First-principles data

Formula  Space group  Theory  Result
Nb$_{2}$CO$_{2}$  R$\bar{3}$m, #166  r²SCAN+rVV10  crystal density 6.40 g cm⁻³; decomposition energy (negative if stable) 141 meV/atom; cohesive energy (E$_{coh}$) 7.22 eV/atom; total density of states (TDOS) at E$_{F}$ 0.18 per eV per atom
Ti2C  Fd-3m  GGA-PBE  calculated bandgap 0.00 eV
Li$_{4}$SnS$_{4}$  I4$_{1}$/amd, #141  a learned potential, which relaxed it where DFT didn't  volume V from ML-potential-only geometry optimization 18.85 Å3/atom; ML-potential formation energy at its own relaxed geometry -1.165 eV/atom; E$_{hull}$ (ML potential only, no DFT relaxation) 84 meV/atom
KCuBr$_{4}$  P2$_{1}$/c, #14  HSE  calculated direct gap E$_{g}$^dir 1.42 eV
Mn$_{2}$FeSn$_{3}$  Cmmm, #65  r²SCAN  crystal density 7.47 g cm⁻³; cohesive energy (E$_{coh}$) 3.50 eV/atom; total density of states (TDOS) at E$_{F}$ 0.377 per eV per atom
TlReOCl$_{5}$  Cc, #9  r²SCAN+rVV10  magnetic energy difference ΔE = E$_{other}$ − E$_{FM}$ (lowest-energy other order) -6 meV per magnetic atom
monoclinic ThFeNi₂Pt₂  Cm  r²SCAN  cell volume per atom 16.0 Å3/atom
KSrWMoO$_{6}$  F$\bar{4}$3m, #216  r²SCAN+U  enthalpy of formation -2.50 eV/atom